compound	case	functional	remark	relative phase energy E − E(rutile) [meV per formula unit]
anatase TiO2 with 1 Ga for Ti and 1 Sb for Ti in 16 formula units	lowest arrangement found, stress-free	HSE06 on r²SCAN+rVV10 geometries	the same calculation in r2SCAN+rVV10 missed its lab check; these methods wrongly put other TiO2 phases below rutile	-51.9